Crystal, Symmetry, Method, Result
C32H30Cl4N4O4, #2, HSE06, theoretical least direct gap 4.95 eV; theoretical band gap with spin-orbit coupling 4.73 eV
VRh6Ir, #123, r2SCAN, theoretical band gap with spin-orbit coupling 0.00 eV
LaRh2Ga9, P6/mmm, r2SCAN, nearest neighbours (Rh–Ga) 2.34 Å; nearest neighbours (La–Ga) 3.41 Å
Li2CaOsO6, #14, r2SCAN, volume 11.0 Å³/atom
KFeH4P4O14, P-1, HSE06, theoretical band gap 4.39 eV
Er(OH)2Cl, #11, r²SCAN+rVV10, shear modulus 34.7 GPa; Young's modulus 88.1 GPa; Poisson ratio 0.27; density 5.78 g/cm³; hydrostatic bulk modulus 57.9 GPa; universal anisotropy index 2.4
MgZr12Al3, #123, r2SCAN, mean Bader charge (Mg) 1.42 e; mean Bader charge (Zr) 0.20 e; mean Bader charge (Al) -1.27 e
La3SnGe, #69, r2SCAN, states at Fermi level with spin-orbit coupling 0.25 per eV per atom
BaRh2B2N, #139, r2SCAN, quadrupole coupling size (N) 0.626 MHz; highest NQR line (N) 0.470 MHz
Nb6W, #148, r2SCAN, nearest neighbours (Nb–W) 2.81 Å
Sc6Sb3As2Se, #12, r2SCAN, absorption of a small sphere in water (400 to 700 nm) 12 μm²/μm³; absorption of a small sphere in water (700 to 1350 nm) 5.6 μm²/μm³
CuVF6, #2, r²SCAN shifted to the HSE06 gap, refractive index at long wavelengths 1.75; electronic permittivity 3.05; refractive index at 589 nm 1.81; birefringence at long wavelengths 0.101; birefringence at 589 nm 0.137; Abbe number 12